Simulation summary

PBEsol predicts that Co5AlSi4 (P4/mmm) (remark: doubtful) has a spin polarisation near the Fermi level of -25.07 %.

HSE12s predicts that SnHg2Zn2S5 (C2221) has a computed band gap of 0.7 eV.

PBEsol predicts that ScIn2S4 (Imma) (+4.5% shear strain between [100] and [001]) has a density of states within about 0.4 eV of the Fermi level of 0.397 states/eV per atom, an energy relative to the unstrained cell of 3.639 meV/atom and a shear stress of 1.134 GPa.

GFN1-xTB (tight binding) predicts that RuCoNi2Si8 (R-3m) (under an applied pressure of 12 GPa) has a volume of 14 Å³/atom.